Calculated properties

Compound & Symmetry & Functional & Result \\
\hline
AlCl2F & Immm & r2SCAN+rVV10 & volume 18.0 Å³ per atom \\
sodium lutetium gold oxide (NaLu2AuO4) & P-3m1, #164 & r2SCAN+rVV10 & D_calc 9.33 g cm⁻³; energy relative to the most stable decomposition products 54 meV per atom; energy of cohesion 5.96 eV per atom \\